Relaxed structures from a DFT study of B on Si's site next to Ge on Si's site in SiC (P63mc); 4H polytype, on the hexagonal site of Si and the hexagonal site of Si

They can include metastable forms, forms that only their symmetry keeps from distorting, and reference structures, such as a clean host or a free molecule. Many lattices were held, and may come from another functional. Learned potentials proposed many of the starting structures, and made any amorphous part.

A supercell with the defect (1 B, 80 C, 1 Ge and 78 Si atoms, net moment 1 μB), relaxed in HSE06:
160
Lattice="-6.1558 10.6622 0 7.6948 -2.6655 -10.0772 -12.3116 -5.3311 0" pbc="T T T"
Si -4.616 -7.996 -10.075
Si -3.081 -5.335 -10.073
Si -1.534 2.661 -10.064
Si -3.075 5.335 -10.064
C -6.16 -5.33 -8.187
C -3.082 -5.332 -8.182
C -7.696 -2.666 -8.185
C -4.618 -2.666 -8.186
C -1.538 -2.668 -8.19
C 1.54 -2.665 -8.187
C 4.617 -2.667 -8.189
C -9.236 0.001 -8.189
C -6.156 -0.001 -8.19
C -3.075 -0.001 -8.189
C 0.004 -0.002 -8.183
C 3.078 -0.001 -8.19
C -10.775 2.67 -8.182
C -7.69 2.665 -8.205
C -4.627 2.663 -8.195
C -1.534 2.663 -8.178
C 1.539 2.664 -8.186
C -6.155 5.312 -8.231
C -3.077 5.335 -8.179
C 0 5.331 -8.187
Si -6.157 -3.556 -7.556
Si -3.078 -3.555 -7.557
Si 0 -3.567 -7.577
Si -7.697 -0.886 -7.564
Si -4.617 -0.886 -7.562
Si -1.536 -0.891 -7.557
Si 4.613 -0.89 -7.56
Si -9.234 1.781 -7.565
Si -6.16 1.776 -7.562
Si -3.081 1.777 -7.563
Si 0.002 1.774 -7.551
Si 3.076 1.773 -7.556
Si -7.693 4.439 -7.572
Si -4.621 4.439 -7.568
Si -1.539 4.442 -7.555
Si 1.538 4.442 -7.557
Si -3.078 7.108 -7.554
Si -0.001 7.107 -7.557
Si -4.626 -6.215 -7.546
Si 1.544 -0.888 -7.547
C -7.704 -6.228 -5.67
C -9.233 -3.557 -5.659
C -6.159 -3.555 -5.659
C -3.081 -3.551 -5.662
C -10.773 -0.889 -5.661
C -7.697 -0.876 -5.671
C -4.617 -0.88 -5.67
C -1.533 -0.887 -5.66
C -12.314 1.776 -5.661
C -9.238 1.785 -5.666
C -6.159 1.78 -5.666
C -3.079 1.78 -5.666
C 0.003 1.777 -5.658
C -7.696 4.443 -5.675
C -4.621 4.442 -5.67
C -1.539 4.443 -5.66
C -6.155 7.105 -5.674
C -3.081 7.106 -5.661
C 1.553 -0.881 -5.643
C -10.795 4.456 -5.64
Si -7.696 -2.663 -5.057
Si -9.206 -5.325 -5.002
Si -6.202 -5.327 -5.013
Si -10.769 -2.666 -5.037
Si -4.618 -2.653 -5.05
Si -1.537 -2.665 -5.043
Si -9.236 0.007 -5.043
Si -6.155 0.007 -5.044
Si -3.073 0.004 -5.042
Si 0.01 0.002 -5.032
Si -10.779 2.674 -5.039
Si -7.696 2.67 -5.044
Si -4.618 2.668 -5.044
Si -1.537 2.666 -5.04
Si -9.234 5.331 -5.046
Si -6.157 5.332 -5.045
Si -3.081 5.33 -5.042
Si 0 5.331 -5.038
Si -4.615 7.999 -5.041
Si -1.543 7.993 -5.04
C -4.613 -2.605 -3.173
C -7.693 -2.504 -3.203
C -9.239 0.018 -3.152
C -6.152 0.022 -3.154
C -3.063 0.01 -3.151
C -7.694 2.666 -3.152
C -4.616 2.669 -3.153
C -9.208 5.309 -3.168
C -6.153 5.334 -3.153
C -3.08 5.326 -3.151
C -7.691 7.998 -3.15
C -4.613 8.003 -3.15
C -9.126 -5.289 -3.092
C -10.772 -2.669 -3.148
C -12.311 -0.003 -3.148
C 0.029 0.004 -3.143
C -13.859 2.648 -3.15
C -10.783 2.683 -3.148
C -1.536 2.667 -3.149
C -12.493 5.349 -3.115
Si -10.726 -4.442 -2.504
Si -12.309 -1.78 -2.518
Si -9.254 -1.771 -2.512
Si -6.137 -1.753 -2.517
Si -3.068 -1.765 -2.523
Si -13.854 0.878 -2.52
Si -10.783 0.898 -2.516
Si -7.692 0.895 -2.52
Si -4.606 0.897 -2.521
Si -1.52 0.893 -2.519
Si -12.341 3.547 -2.513
Si -15.379 3.553 -2.514
Si -9.229 3.552 -2.52
Si -6.154 3.557 -2.522
Si -3.076 3.553 -2.52
Ge -10.827 6.219 -2.508
Si -7.692 6.219 -2.521
Si -4.613 6.221 -2.52
Si -6.15 8.889 -2.518
B -13.874 5.87 -2.405
C -13.851 6.171 -0.764
C -10.772 -4.442 -0.614
C -12.311 -1.779 -0.622
C -9.237 -1.783 -0.627
C -6.15 -1.782 -0.629
C -13.851 0.883 -0.623
C -10.771 0.885 -0.622
C -7.693 0.886 -0.623
C -4.615 0.886 -0.624
C -1.536 0.888 -0.622
C -15.392 3.542 -0.622
C -12.309 3.543 -0.622
C -9.231 3.553 -0.622
C -6.155 3.552 -0.624
C -3.077 3.551 -0.623
C -10.772 6.219 -0.551
C -7.695 6.218 -0.623
C -4.617 6.216 -0.623
C -9.232 8.884 -0.624
C -6.155 8.885 -0.621
Si -7.694 -2.705 -0.068
Si -12.312 -0.004 0
Si -9.232 -0.006 -0.003
Si -6.156 -0.004 -0.001
Si -3.077 -0.002 -0.002
Si -13.853 2.659 -0.001
Si -10.77 2.661 -0.001
Si -7.693 2.663 0.001
Si -4.618 2.663 -0.002
Si -1.54 2.663 0
Si -15.384 5.327 -0.026
Si -12.325 5.325 -0.011
Si -6.157 5.328 -0.001
Si -3.08 5.327 0
Si -7.695 7.995 -0.002
Si -4.62 7.992 -0.002
